crystal, symmetry, theory, result
C8H10N2O3, Cc, r2SCAN with spin–orbit coupling, valence-band spin splitting Δ_v 0.00 meV; spin-splitting energy ΔE (CB) 0.00 meV
Ca2BiIrO8, Cmmm, r2SCAN with spin–orbit coupling, valence-band spin splitting Δ_v 0.00 meV; valence-band spin-splitting coefficient α 0.00 eV Å; spin-splitting energy ΔE (CB) 0.00 meV; spin-splitting parameter α of the conduction band 0.00 eV Å
C₅NCl₅, Pc, r2SCAN with spin–orbit coupling, valence-band spin splitting Δ_v 0.00 meV; spin-splitting energy ΔE (CB) 0.00 meV
C₁₂H₁₅BN₂, P2₁/m, r2SCAN with spin–orbit coupling, valence-band spin splitting Δ_v 0.00 meV; valence-band spin-splitting coefficient α 0.00 eV Å; spin-splitting energy ΔE (CB) 0.00 meV; spin-splitting parameter α of the conduction band 0.00 eV Å
NbAsO₄, Pna2₁, r2SCAN with spin–orbit coupling, valence-band spin splitting Δ_v 0.00 meV; spin-splitting energy ΔE (CB) 61 meV
TlBa₂AcO₅, Cmc2₁, r2SCAN with spin–orbit coupling, valence-band spin splitting Δ_v 56 meV; spin-splitting energy ΔE (CB) 0.00 meV; spin-splitting parameter α of the conduction band 0.06 eV Å
TlNb(PO₄)₂, C2/m, r2SCAN with spin–orbit coupling, valence-band spin splitting Δ_v 0.00 meV; valence-band spin-splitting coefficient α 0.00 eV Å; spin-splitting energy ΔE (CB) 0.00 meV; spin-splitting parameter α of the conduction band 0.00 eV Å
Mg₇Al₂₂O₄₀, Cm, r2SCAN with spin–orbit coupling, valence-band spin splitting Δ_v 2 meV; spin-splitting energy ΔE (CB) 0.00 meV